Crystal, Space group, Case, Method, Remark, Resonant frequency of phonon–defect scattering [THz]
4H-SiC, "P63mc, #186", "Zn dopant on a C site (ZnC), 4H polytype, hexagonal (h) C site, neutral, 2 unpaired electrons", PBEsol (partly with r²SCAN force constants) + T-matrix, "not checked against measurements; leaves out scattering by the defect's spin or reorientation; from a small supercell, whose images affect the defect strongly; sensitive to a small gap between the defect's levels", 3.5
diamond (C), -, "Mg interstitial (Mg_{i}), charge +2", r²SCAN + T-matrix, not checked against measurements, 10